Computed values

Calculations on Ni3PdC in Pm-3m with HSE06 yield a lowest q = 0 optical phonon frequency ν$_{opt}$ (minus sign if imaginary) of -159.9 cm⁻¹.

In the lab, LiCl (Fm-3m) shows a refractive index of 1.662 (at 589 nm, 298 K). In the lab, LiCl (rocksalt, Fm-3m) shows an electronic permittivity of 2.7 (long-wavelength electronic). Calculations on LiCl in P63/mmc with r2SCAN yield a lowest q = 0 optical phonon frequency ν$_{opt}$ (minus sign if imaginary) of 77.17 cm⁻¹, an average ε$_∞$ of 2.483, a mean long-wavelength refractive index of 1.576 and a birefringence (n$_e$ − n$_o$) of 0.049.